First-principles data

amorphous InGaZnO₄ (a-InGaZnO₄), O atom (bonded to 1 In, 1 Ga and 2 Zn; 3.00 Å from the defect) at interstitial H (charge +1; as a hydroxyl; nearest metals Ga at 2.4 Å, Zn at 2.5 Å, In at 2.7 Å, Ga at 2.8 Å and In at 3.1 Å)
functional: r2SCAN meta-GGA
remark: such values missed their lab check; a learned potential made the glass; the sign means little, as η is near 1
quadrupole coupling C_Q of ¹⁷O: -1.32 MHz
field-gradient asymmetry η: 0.96